Calculated properties

Crystal & Symmetry & Theory & Result \\
\hline
La-Ir-Ga compound La$_2$IrGa$_7$ & P$\bar{4}$m2 & DFT (r2SCAN) & Im ε$_{inter}$ at ħω = 0.5 eV 59; Im ε$_{inter}$ at ħω = 0.75 eV 48; Im ε$_{inter}$ at ħω = 1 eV 44; Im ε$_{inter}$ at ħω = 1.25 eV 33; Im ε$_{inter}$ at ħω = 1.5 eV 34; Im ε$_{inter}$ at ħω = 2 eV 34 \\
barium palladium germanide (Ba$_3$Pd$_2$Ge$_4$) & C2/m & DFT (r2SCAN) & Im ε$_{inter}$ at ħω = 0.5 eV 37; Im ε$_{inter}$ at ħω = 0.75 eV 19; Im ε$_{inter}$ at ħω = 1 eV 12; Im ε$_{inter}$ at ħω = 1.25 eV 12; Im ε$_{inter}$ at ħω = 1.5 eV 15; Im ε$_{inter}$ at ħω = 2 eV 9.4 \\
Zr2Ni2Cu & P4/mbm & DFT (r2SCAN) & Im ε$_{inter}$ at ħω = 0.5 eV 73; Im ε$_{inter}$ at ħω = 0.75 eV 56; Im ε$_{inter}$ at ħω = 1 eV 34; Im ε$_{inter}$ at ħω = 1.25 eV 25; Im ε$_{inter}$ at ħω = 1.5 eV 21; Im ε$_{inter}$ at ħω = 2 eV 21 \\
Ni-Pt-Zn compound NiPt$_2$Zn$_4$ & R$\bar{3}$m & DFT (r2SCAN) & Im ε$_{inter}$ at ħω = 3 eV 10; Im ε$_{inter}$ at ħω = 5 eV 5.7 \\